Computed values

| formula | space group | case | functional | result | expt. |
|---|---|---|---|---|---|
| hexagonal Al₄Ba₄Ge₃Si | P6₃/mmc, #194 | - | r²SCAN | spread of the superconducting gap over the Fermi surface in r2SCAN, with any correction for spin-orbit coupling 29 %; London penetration depth without defects in r2SCAN, with any correction for spin-orbit coupling 82 nm; coherence length without defects in r2SCAN, with any correction for spin-orbit coupling 62 nm; product of λ and the phonons' mean square energy in r2SCAN, with any correction for spin-orbit coupling 161 meV²; logarithmic mean energy of the phonons that couple in r2SCAN, with any correction for spin-orbit coupling 9.8 meV | - |
| monoclinic Mn₃NbO₈ | C2/m, #12 | - | HSE | computed least direct gap 1.73 eV; density 5.28 g/cm³; energy above competing phases 39 meV/atom | - |
| orthorhombic HI₃Zr | Ima2, #46 | - | HSE | computed least direct gap 2.77 eV | - |
| AuAlSnTe4 | I-4 | - | HSE06+D3 | formation energy -0.25 eV/atom | - |
| orthorhombic As₄In₆Rb₂Se | Fmm2, #42 | temperature: 600, bands: hse06, carriers: holes, doping: 19 | phonons at Γ and the response to a field (r²SCAN+rVV10) | static permittivity, as AMSET was given it 18.3; polar phonon's effective energy 14 meV | - |
| Be7SiN6 | Pmm2 | temperature: 300 | Boltzmann equation in the hybrid HSE06 | mean lattice thermal conductivity at 300 K by the Boltzmann equation in HSE06 43.54 W/(m K); lattice thermal conductivity in its worst direction at 300 K by the Boltzmann equation in HSE06 30.44 W/(m K); ratio of the best direction's lattice thermal conductivity to the worst's at 300 K by the Boltzmann equation in HSE06 1.98; mean width of the phonons, as a share of their frequency, at 300 K by the Boltzmann equation in HSE06 0.76 %; share of the lattice thermal conductivity that is tunnelling between modes at 300 K by the Boltzmann equation in HSE06 1.21 % | - |
| monoclinic Cu₂SiTe₃ | Cc, #9 | - | r²SCAN's bands fitted to HSE06's (with spin-orbit coupling) | band gap of the bands used, in HSE06 with spin-orbit coupling 0.68 eV | - |
| tetragonal Fe₁₆Ga₇SbSc₆ | I4/mmm, #139 | - | r²SCAN | largest atomic moment 2.76 μB; magnetisation 0.00 T; size of the spin polarisation at Fermi level 0.00 %; lead of parallel spins over the best other order -16 meV per magnetic atom | - |
| trigonal Be₂Ca₂MgP₂S₂ | P3̄m1, #164 | - | HSE06+D3 | computed least direct gap 2.81 eV; density 2.69 g/cm³; energy above competing phases 56 meV/atom | - |
| hexagonal CoSbZr | P6̄2m, #189 | - | r²SCAN | shear modulus 65 GPa; Young's modulus 166 GPa | CoSbZr (half-Heusler, F-43m): Young's modulus 207 GPa (polycrystal, PEM) |
| Sc7O2N5 | C2/m | wavelength: 633, thickness: 10 | PBEsol, for the best-conducting or the mean polarisation | energy of the lowest plasmon for the best-conducting or the mean polarisation 1.87 eV | - |
| tetragonal Cu₂GeMg | I4₁/amd, #141 | - | r²SCAN | net magnetic moment 0.00 μB/atom | - |